Calculated properties

r2SCAN+rVV10 gives Na2NiPt2Si3 (P3m1) a density ρ of 6.12 g/cc, a formation energy with respect to competing phases of 243 meV/atom, an E_coh of 4.55 eV per atom and a DOS at the Fermi level of 0.42 per eV per atom. r2SCAN gives CuAl2VN4 (I-42m) a modulus of rigidity (G) of 91 GPa and a modulus of elasticity in tension of 236 GPa. r2SCAN predicts that the FeCoB(101) surface (P4/mbm) has a specific surface energy of 2.6 J/m^2. r2SCAN predicts that Ag3SiO4 (P-43n) has a cell volume per atom of 13 Å³ per atom. PBEsol predicts that CsTi2OTe2 (P4/mmm) has a bulk modulus of 51 GPa. r2SCAN gives the Zr2NiP2(10-14) surface (P6_3/mmc) (spin-unpolarized) a work function φ of 4.0 eV. r2SCAN predicts that BeSiAs2 (P-4m2) has a heat of formation of -0.3 eV per atom. r2SCAN+rVV10 gives cooperite (platinum(II) sulfide) a modulus of rigidity (G) of 34 GPa and a modulus of elasticity in tension of 94.8 GPa. r2SCAN gives Pt8Pb (R-3m) a net spin moment of 0.0 μB per atom. r2SCAN predicts that the Lu7RhGe4O20(110) surface (P1) has a specific surface energy of 1.1 J/m^2. r2SCAN predicts that Sr5Sn2P6 (Pbam) has a net spin moment of 0.0 μB per atom. the study of doping limits (r2SCAN+rVV10, against HSE06's band edges) gives ordered Ga0.8Al0.2N (I-4m2) a Fermi-level limit for hole doping, measured upward from the top of the valence band of 0.16 eV and a depth of the n-type pinning level below the bottom of the conduction band of -1.19 eV. r2SCAN gives the cubic boron antimonide(100) surface (remark: may be polar) a specific surface energy of 1.2 J/m^2. r2SCAN gives Pd2PtSi (Pnma) a modulus of rigidity (G) of 50 GPa and a modulus of elasticity in tension of 138 GPa. r2SCAN gives Ti2VSnC2Sb (P3m1) a density ρ of 6.08 g/cc, an E_coh of 5.56 eV per atom and a DOS at the Fermi level of 0.463 per eV per atom. r2SCAN+rVV10 predicts that the vanadium dioxide chloride(001) surface (P4/n) has a specific surface energy of 0.2 J/m^2. r2SCAN predicts that TiWFe4BeSi (I41md) has a calculated energy gap of 0.3 eV. r2SCAN predicts that Zn2SnGeAs4 (I-4) has a calculated energy gap of 0.5 eV. r2SCAN+rVV10 predicts that ordered Hg0.25Zn0.75Te (P3m1) has a heat of formation of -0.4 eV per atom. r2SCAN+rVV10 gives gallium trichloride (R-3) an E_ST (hole) of 0.87 eV and a depth of the in-gap state of the self-trapped hole of 2.73 eV. r2SCAN predicts that the (001) surface of Pd16B3 (C2/c) (remark: on the Pd4B side of (001), C next to Pd, O to B) has a r²SCAN barrier height E_b for dissociative chemisorption of gaseous CO2 of 0.62 eV. r2SCAN predicts that Ta2CoAl3 (R-3m) has a density ρ of 9.49 g/cc, an E_coh of 5.67 eV per atom and a DOS at the Fermi level of 0.336 per eV per atom. HSE06 with spin-orbit coupling where it matters, over all directions gives ordered Mg0.8Zn0.2O (Cmcm) an electron effective mass m* of 0.35 m_e. B3LYP gives Rh16(BSO2)(BO3)15 (P1) a cell volume per atom of 9 Å³ per atom.